First-principles data

| crystal | space group | system | theory | result |
|---|---|---|---|---|
| Fe$_{3}$O$_{4}$ | I4$_{1}$/amd, no. 141 | Co atom occupying a Fe lattice site (CoFe) (4-fold site), on 1 of 12 sublattice sites | r2SCAN | substitution energy E$_{sub}$ 0.64 eV |
| Heusler Ni2MnSn | Fm-3m | (110) surface, 8.6 Å film | PBE | mean density of states in a window of roughly ±0.2 eV centred on E$_{F}$ 0.653 states/eV per atom; spin polarisation in the vicinity of the Fermi level -30.63 %; maximum site-projected spin moment 3.864 μB |